Simulation summary

## bare Cu(111) versus methylated amorphous SiO2 (a model of SiOCH), with 2.8 Si-CH3 and 1.4 OH per nm², initial uptake of AlCl3 with no inhibitor, precursor at 10 Pa
transition-state theory on r2SCAN+rVV10 (no better than guessing on published processes) results
remark: this method missed its lab check on sticking probabilities; first steps on ideal surfaces, not a film's selectivity; one patch of a glass that a learned potential made; the slab may have a lower form; this approach missed its lab check on selectivity; uptake on Cu(111) may be too high
log10(R_Cu(111)/R_SiOCH) for uptake at 150 °C: 0.0